{"formula": "Cr3Fe5", "sg": "Cmmm", "case": "-2% biaxial strain in the (001) plane", "xc": "r²SCAN", "remark": "doubtful", "total magnetic moment per atom [μB/atom]": 0.7}
{"formula": "Ho2CN2O2", "sg": "#164", "xc": "SCAN0", "total magnetic moment per atom [μB/atom]": 1.1}